Computed values

Within r2SCAN meta-GGA, Ti5Ga3 (I4/mcm) is found to have a formation energy from the elements of -0.5 eV/atom.
Heusler Co2TiAl (Fm-3m) was studied in r2SCAN meta-GGA, where its bulk modulus B equals 173 GPa.
BaIn2Te2S2 (Cccm) was studied in r2SCAN+rVV10, where its atomic volume equals 33 Å3/atom.
ThIr3Ga2 (P6/mmm) was studied in r2SCAN meta-GGA, where its shear modulus G equals 105 GPa and its elastic modulus equals 270 GPa.
Within r2SCAN+U, CoPt3O6 (Cmmm) is found to have a bulk modulus B of 221 GPa.
Ca2V3O8 (C2/m) was studied in r2SCAN+U+rVV10, where its atomic volume equals 12 Å3/atom.
A (110)-oriented surface of beta-AgGaO2 was studied in r2SCAN meta-GGA, where its specific surface energy equals 0.9 J m-2.
The (011) surface of TbPO4 (P21/c) was studied in r2SCAN meta-GGA (remark: 4f levels left out), where its valence band maximum below the vacuum level equals 7.5 eV.
Within r2SCAN meta-GGA, the (211) surface of FeCo8 (I4/mmm) is found to have a specific surface energy of 2.7 J m-2.
IrSb2 (P21/c) was studied in r2SCAN meta-GGA, where its bulk modulus B equals 129 GPa.
A (310)-oriented surface of Ho2PdO4 (Cmce) was studied in r2SCAN+rVV10, where its specific surface energy equals 1.8 J m-2.
Within r2SCAN meta-GGA, W3Mn20C6 (R-3m) (remark: the magnetic order is undecided) is found to have a maximum on-site magnetic moment of 2.94 μ_B, a magnetic polarization J of 0.00 T, a modulus of the electron spin polarization P(EF) of 0.00 % and a magnetic energy difference ΔE = E_other − EFM (lowest-energy other order) of -36 meV per magnetic atom.